formula & case & theory & remark & energy of adsorption (negative = exothermic) [eV] & adsorption energy difference from the bare surface (positive if weaker) [eV] \\
\hline
CH$_{3}$ on NbSi$_{2}$(10$\bar{1}$2) with Si termination and an Nb precoverage of 16.9 per nm² & 1.53 nm² surface supercell & r2SCAN+rVV10//rev-vdW-DF2 & the same calculation in rev-vdW-DF2 missed its lab check on clean surfaces; the surface itself rearranges; the layer rearranges into a lower form than its reference; an adsorbed state may be short-lived; the layer is metastable & -2.70 & -0.18 \\